First-principles data

w-AlN, C–Hf complex (C(N)–Hf(Al)), charge +1, spin 1/2, about C3v symmetry, nucleus: N with 4 Al at 1.89 to 1.90 Å, 2.94 Å from the atom with the most spin, mean of 3 alike / PBEsol on HSE06 geometries / ¹⁴N isotropic hyperfine coupling constant 3.51 MHz / ¹⁴N anisotropic hyperfine constant b (A∥ = a + 2b) 3.57 MHz / quadrupolar coupling constant CQ for nitrogen-14 0.33 MHz / atomic spin population (Voronoi partitioning) 0.068 electrons